Calculated properties

r²SCAN+rVV10 gives ZnCrReO6 (P42nm) a computed minimum direct band gap of 0.74 eV. DFT (r2SCAN) predicts that cubic P2O5 (I2_13, #199) has a computed minimum direct band gap of 6.57 eV.